DFT results

| Formula | Case | Theory | Remark | Fermi-referenced Ru 3d5/2 XPS binding energy calibrated to a single measured peak [eV] | Ru 3d5/2 BE shift from the substrate signal [eV] |
|---|---|---|---|---|---|
| Ru(0001), with a quarter layer of O in hcp hollows (2×2) | surface Ru atom (bonded to 9 Ru, and to N of the adsorbate; 1.1 Å below the adsorbate-free surface's top heavy atom; one of 2 alike) beside intact adsorbed Sn(NMe2)4, coverage 0.99 per nm² | PBEsol ΔSCF on r2SCAN+rVV10 geometries | its lab check passed, but had no case like this; at best metastable, as a reacted form is lower; a bond of the surface opens | 279.82 | -0.17 |